DFT results

Within SOGGA, La incorporated on the vanadium sublattice in paramontroseite VO2 (1 in every 8 substituted) is found to have a density of states within about 0.4 eV of the Fermi level of 0.325 states/eV per atom, a spin polarisation near the Fermi level of 75.29 %, a net spin moment of the cell of 5.999 μB and a largest spin moment on one atom of 1.598 μB. Within WC, In incorporated on the Zn sublattice (8-fold site) in CaCu2Zn9 (space group P6/mmm) (1 in every 27 substituted) is found to have a density of states within about 0.4 eV of the Fermi level of 0.250 states/eV per atom. IrCo5Al2 (space group Amm2) was studied in vdW-DF2, where its density of states within about 0.4 eV of the Fermi level equals 1.373 states/eV per atom, its spin polarisation near the Fermi level equals -54.61 % and its largest spin moment on one atom equals 1.396 μB. Within PBEsol, HfNb3WC5 (space group R3m) is found to have a density of states within about 0.4 eV of the Fermi level of 0.332 states/eV per atom.